Q: What does r2SCAN+rVV10 give for BiInSn (space group R3m) (remark: metallic, and in good metals electrons carry most of the heat)?
A: The bulk-to-shear modulus ratio is 2.26, the P-wave velocity VP is 2.57 km/s, the shear wave velocity is 1.36 km/s, the average speed of sound is 1.52 km/s, the Debye temperature (ΘD) is 144 K and the glass limit of κ_lat is 0.30 W/m·K.